Simulation summary

Q: What does DFT-PBEsol give for Au3 V1 in #129?
A: The density of states within about 0.2 eV of the Fermi energy is 0.722 states/eV per atom.

Q: What does DFT-PBEsol give for Al4 Ni5 Zr1 in #123?
A: The density of states within about 0.2 eV of the Fermi energy is 0.592 states/eV per atom.

Q: What does DFT-HSE06 give for the (100) surface of Nb5Pd2 in I4/mmm (6.6 Å film)?
A: The density of states within about 0.2 eV of the Fermi energy is 0.785 states/eV per atom.

Q: What does DFT-PBEsol give for Ag3 Mn1 Se4 in #121?
A: The density of states within about 0.2 eV of the Fermi energy is 0.461 states/eV per atom, the spin polarisation near the Fermi level is 67.21 %, the Hill-averaged shear modulus GH is 6.39 GPa, the VRH Young's modulus is 18.52 GPa, the elastic tensor component C11 is 72.55 GPa and the elastic tensor component C12 is 60.73 GPa.

Q: What does DFT-PBEsol give for a (111) surface slab of Ir3 Rh1 (~9 Å thick, outermost Rh replaced by Fe) (remark: doubtful)?
A: The density of states within about 0.2 eV of the Fermi energy is 1.195 states/eV per atom.

Q: What does DFT-PBEsol give for Au4 Pd2 Ti1(100) in #12 (4.5 Å thick)?
A: The density of states within about 0.2 eV of the Fermi energy is 0.673 states/eV per atom.

Task: estimate the DFT-r2SCAN result for B1 Co6 Hf2(111) in #225 (17.2 Å thick).
Answer: density of states within about 0.2 eV of the Fermi energy 0.446 states/eV per atom, spin polarisation near the Fermi level -54.07 % and maximum site-projected spin moment 1.303 Bohr magnetons

Task: estimate the SG4 result for a (110) surface slab of Ir1 Nb1 Ti1 V1 (thickness: approx. 13 Å).
Answer: density of states within about 0.2 eV of the Fermi energy 0.860 states/eV per atom

Q: What does LDA+SOC give for a (001) surface slab of InSe (indium(II) selenide) (thickness: approx. 9 Å)?
A: The density of states within about 0.2 eV of the Fermi energy is 0.386 states/eV per atom.

Task: estimate the DFT-HSE06 result for ordered CoGa₀.₇₅Al₀.₂₅ in #123.
Answer: density of states within about 0.2 eV of the Fermi energy 0.252 states/eV per atom

Task: estimate the TM result for Hf1 Ni1 P1(010) in #62 (7.3 Å thick).
Answer: density of states within about 0.2 eV of the Fermi energy 0.835 states/eV per atom

Q: What does DFT-HSE06 give for Fe1 Ru2 V5(100) in #139 (6.2 Å thick)?
A: The density of states within about 0.2 eV of the Fermi energy is 0.579 states/eV per atom.

Task: estimate the DFT-r2SCAN result for Ca2 Ir1 La1(100) in #62 (7.5 Å thick).
Answer: density of states within about 0.2 eV of the Fermi energy 0.949 states/eV per atom

Q: What does HISS give for Au1 Ba1 Ni1 P1(100) in #129 (5.8 Å thick)?
A: The density of states within about 0.2 eV of the Fermi energy is 0.261 states/eV per atom.

Q: What does DFT-r2SCAN give for a (001) film of Ta3Mo (about 11 Å thick ({332} on the underlying cubic axes))?
A: The density of states within about 0.2 eV of the Fermi energy is 0.866 states/eV per atom.

Q: What does SG4 give for Ca1 Cu1 Mg1(100) in #129 (8.5 Å thick)?
A: The density of states within about 0.2 eV of the Fermi energy is 0.574 states/eV per atom.

Q: What does r2SCAN+D3(BJ) give for a sheet of ZrVSnSe6 in Cm (2 layers)?
A: The density of states within about 0.2 eV of the Fermi energy is 0.305 states/eV per atom and the maximum site-projected spin moment is 1.454 Bohr magnetons.

Q: What does MGGAC give for a (110) film of Ba2MgAu (about 8 Å thick (on the ordered crystal's own axes), with Cu for the outermost Au)?
A: The density of states within about 0.2 eV of the Fermi energy is 1.041 states/eV per atom.

Task: estimate the DFT-r2SCAN result for the (100) facet of ScNi₂B₂C (scandium nickel borocarbide) in #139 (6.7 Å thick).
Answer: density of states within about 0.2 eV of the Fermi energy 0.539 states/eV per atom

Q: What does WC give for Ge1 In1 N2 Zr4 in #187?
A: The density of states within about 0.2 eV of the Fermi energy is 0.442 states/eV per atom.

Task: estimate the HISS+SOC result for Al1 Au1 Ni1 Zr1(101̄0) in #164 (3.7 Å thick).
Answer: density of states within about 0.2 eV of the Fermi energy 0.428 states/eV per atom

Task: estimate the DFT-PBEsol result for the (10-10) surface of CaCuBi in P63mc (8.0 Å film).
Answer: density of states within about 0.2 eV of the Fermi energy 0.100 states/eV per atom

Q: What does rMS-RPBEl give for Al4 Ti2 Y1(100) in #139 (10.3 Å thick)?
A: The density of states within about 0.2 eV of the Fermi energy is 1.015 states/eV per atom.

Task: estimate the DFT-PBEsol result for Cu2 Ge1 Se1 Te2 in #44.
Answer: density of states within about 0.2 eV of the Fermi energy 0.249 states/eV per atom

Task: estimate the DFT-HSE06 result for C2 Cu1 U1 in #129.
Answer: density of states within about 0.2 eV of the Fermi energy 0.283 states/eV per atom, spin polarisation near the Fermi level 28.37 % and maximum site-projected spin moment 1.129 Bohr magnetons

Task: estimate the DFT-HSE06 result for the (110) surface of Ba2Ca3Ag2 in C2/m (12.6 Å film).
Answer: density of states within about 0.2 eV of the Fermi energy 0.798 states/eV per atom

Q: What does DFT-PBEsol give for Co1 Nb8(100) in #139 (4.8 Å thick)?
A: The density of states within about 0.2 eV of the Fermi energy is 1.109 states/eV per atom, the spin polarisation near the Fermi level is 2.92 % and the maximum site-projected spin moment is 1.026 Bohr magnetons.

Task: estimate the r2SCAN+D3(BJ) result for ordered GaAs₀.₅Sb₀.₅ in #4.
Answer: density of states within about 0.2 eV of the Fermi energy 0.356 states/eV per atom

Q: What does optB88-vdW give for a (001) surface slab of Ru6 Ti5 W1 (film thickness ~13 Å, {110}-oriented with respect to the parent cubic axes)?
A: The density of states within about 0.2 eV of the Fermi energy is 0.649 states/eV per atom.

Task: estimate the DFT-PBEsol result for N3 Sc2 Zr2(001) in #12 (16.3 Å thick).
Answer: density of states within about 0.2 eV of the Fermi energy 0.526 states/eV per atom

Q: What does DFT-r2SCAN give for Al8 Si1(101) in #139 (14.4 Å thick) (remark: doubtful)?
A: The density of states within about 0.2 eV of the Fermi energy is 0.437 states/eV per atom.

Q: What does DFT-r2SCAN give for Ba1 Cu2 Ga1 S4(100) in #121 (6.3 Å thick)?
A: The density of states within about 0.2 eV of the Fermi energy is 0.778 states/eV per atom.